Simulation summary

## clean Ru(0001), C atom (in C8H20N2Si; bonded to N and 3 C; C-N 1.48 Å, C-C 1.53 Å) of reacted SiH2(NHtBu)2 (split into C8H21N2Si (on Ru) and H (on Ru)), coverage 0.63 per nm²
r2SCAN ΔSCF on r2SCAN+rVV10 geometries results
remark: not checked against measurements; other products may be lower
initial-state part of the C 1s shift (relative to C bonded to N and 3 C in gaseous SiH2(NHtBu)2, after adding the adsorbate-free surface's work function): 1.20 eV